DFT results

Cu-In compound CuIn (No. 191), (101̄0) surface, In-terminated, with 2 Cu beneath by r2SCAN => workfunction 4.07 eV
silver gallium aluminum selenide (Ag₂GaAlSe₄) (No. 82), point defect V(Se) by r²SCAN+rVV10 with HSE06 band edges => zero-phonon energy for hole capture at a centre of charge -1 1.47 eV, d_FC (hole capture, initial charge state -1) 0.26 eV, mean energy of the phonons coupled to hole capture by a centre of charge -1 22 meV, lower limit of the Huang-Rhys parameter for hole capture at q = -1 11.4, classical barrier ΔE_b for non-radiative hole capture in the -1 charge state 1.45 eV, E_em (radiative h⁺ capture, initial charge -1) 1.22 eV
SnGe3Te4 (Pmn21), (100) surface, ending in SnGeTe2 over Ge2Te2, from the bulk band edges by r²SCAN+rVV10 => VBM depth below vacuum 4.27 eV
yttrium scandium selenide (YSc₃Se₆) (No. 11), point defect V(Se), site 2e at 0.45 0.25 0.11 by DD-RSH-CAM (remark: further charges may be stable) => charge-state transition level (+1/+2) referenced to the VBM 1.21 eV, charge-state transition level (+1/+2) under the CBM 0.11 eV, charge-state transition level (0/+1) referenced to the VBM 1.29 eV, donor ionization energy (0/+1) 0.03 eV
cadmium beryllium telluride (CdBe₄Te₅) (No. 119), (100) surface, CdBe₄Te₅-terminated, with CdBe₄Te₅ beneath by r²SCAN+rVV10 => surface energy per unit area 0.49 J/m^2
magnesium titanium rhodium boride (Mg₂TiRh₅B₂) (No. 127), (100) surface, Mg-terminated, with Rh beneath and, on the other side, B-terminated, with Rh beneath by r2SCAN => γ_avg 2.14 J/m^2, mean tensile surface stress τ (in-plane average) 0.9 N/m
cubic Mg₃P₂, point defect O(P), site 24d at 0.27 0 0.25 by HSE06 => charge-state transition level (0/+1) referenced to the VBM 1.97 eV, donor ionization energy (0/+1) 0.27 eV, acceptor ionization energy (-1/0) 2.13 eV, charge-state transition level (-1/0) under the CBM 0.11 eV
Aurivillius-phase SrBi₂Ta₂O₉ (No. 36), point defect Bi(Sr), in the growth that favours it most by r²SCAN with HSE06 band edges (remark: further charges may be stable) => E_form at the VBM (q = +1) -2.53 eV